Simulation summary

Compound; Symmetry; Case; Method; Density of states within about 0.2 eV of the Fermi level [states/eV per atom]
CaZn2Sn2; I4/mmm; (100) surface, 6.7 Å film; WC; 0.549
Ti6RuFe; I4/mmm; -; r2SCAN; 1.082